Calculated properties

| crystal | symmetry | theory | density of states within about 0.4 eV of the Fermi level [states/eV per atom] | energy of mixing from TiAuIn2 and ZrAuIn2 in the P4/mmm structure [meV/atom] |
|---|---|---|---|---|
| ZrTiAu2In4 | Cmmm | DFT (r2SCAN) | 0.465 | 5.224 |